| Compound | Symmetry | System | Method | Result |
|---|---|---|---|---|
| Ag3Cu3SnSb | Pmm2, orthorhombic | (001) in-plane biaxial strain of -1% | PBEsol | longest distance from Ag to its first shell of neighbours 3.110 Å; strain normal to the (001) plane 1.294 % |
| MgAgCu | Imma, orthorhombic | uniaxial [010] strain of +1% | PBEsol | longest distance from Ag to its first shell of neighbours 3.071 Å; mean transverse strain -0.369 % |
| Ag2O3 | Fdd2, orthorhombic | uniaxial [001] strain of +0.8% | PBE | longest distance from Ag to its first shell of neighbours 2.073 Å; mean transverse strain -0.213 % |
| BaAg2SnSe4 | I222, orthorhombic | uniaxial [001] strain of +3% | PBE | longest distance from Ag to its first shell of neighbours 2.564 Å; mean transverse strain -0.897 % |
| AgCu2Sn | Pmm2, orthorhombic | - | PBEsol | longest distance from Ag to its first shell of neighbours 3.025 Å |
| KY2AgO4 | C2/m, monoclinic | (010) in-plane biaxial strain of -0.8% | PBEsol | longest distance from Ag to its first shell of neighbours 2.651 Å; strain normal to the (010) plane 0.496 % |
| Ag3Cu3Sn2 | Pm, monoclinic | uniaxial [100] strain of +1% | PBE | longest distance from Ag to its first shell of neighbours 3.295 Å; mean transverse strain -0.418 % |
| Ag12Sn3Sb | Pmm2 | -4.5% uniaxial strain along [100] | r2SCAN | longest distance from Ag to its first shell of neighbours 3.193 Å; mean transverse strain 1.892 % |
| PdNiAg2 | Pmmm | -0.8% biaxial strain in the (010) plane | PBE | longest distance from Ag to its first shell of neighbours 2.857 Å; strain normal to the (010) plane 1.179 % |
| Ag7In5 | Imm2, orthorhombic | - | PBEsol | longest distance from Ag to its first shell of neighbours 3.144 Å |
| AgBiO2 | Pmc21 | - | PBE | longest distance from Ag to its first shell of neighbours 2.572 Å |
| Ag6ZnSn | Pmm2, orthorhombic | 2.5 GPa | r2SCAN | longest distance from Ag to its first shell of neighbours 3.038 Å; change in volume -2.429 % |